vdW-DF-cx run on AgSrBa₂ (Pnma), (100) surface plane, 8.5 Å film finished: work function Φ = 0.66 eV
HSE12s run on Hf₂Si, (10-10) thin film, about 12 Å thick, with Ta for the outermost Hf finished: work function Φ = 4.16 eV
optB88-vdW run on Ga₃RhCa (I4mm), (100) surface plane, 6.3 Å film finished: work function Φ = 3.97 eV
WC run on SnAuSb (P2₁3), (001) surface plane, 6.6 Å film (remark: doubtful: the cells may differ in a second way, such as a distortion that only some of them made, so their differences needn't come from the stated change) finished: work function Φ = 4.33 eV
DFT-r2SCAN run on LuVO3 (Pnma), (001) surface, 7.7 Å film finished: work function Φ = 3.55 eV
DFT (LDA) run on AlIrRuTi (F-43m), (110) surface plane, 12.8 Å film finished: work function Φ = 4.80 eV
DFT-r2SCAN run on ScAu8Ga2 (P-1), (010) surface, 9.8 Å film finished: work function Φ = 4.92 eV
DFT-HSE06 run on Pt₅Ru₃ (P4/mmm), (110) surface plane, 3.8 Å film finished: work function Φ = 5.49 eV
DFT-HSE06 run on MoP (I4₁md), (110) surface plane, 5.6 Å film finished: work function Φ = 4.46 eV
DFT-r2SCAN run on Ni2B (Pnma), (001) surface, 9.3 Å film finished: work function Φ = 4.82 eV
DFT-PBEsol run on PtFe₃ (P6₃/mmc), (10-10) surface plane, 11.2 Å film finished: work function Φ = 4.94 eV
DFT-r2SCAN run on Sn₄CuAuCo₂ (P-3m1), (10-10) surface plane, 7.0 Å film finished: work function Φ = 4.41 eV